DFT results

Within PBE, HfZr5N6 in C2/m (uniaxial [001] strain of +1.5%) is found to have a volume per atom of 12 A^3/atom.
ZrTi3N4 in C2/m was studied in PBE, where its density of states N(E) averaged over approximately E_F ± 0.2 eV equals 0.424 states/eV per atom.
CsRbZrF6 in P-3m1 (uniaxial [1-100] strain of +0.75%) was studied in MACE-MPA-0 (machine-learned potential), where its volume per atom equals 21 A^3/atom.
Within PBE, Ti3CuAl2 in P2/m is found to have a formation energy from the elements of -0.3 eV atom⁻¹.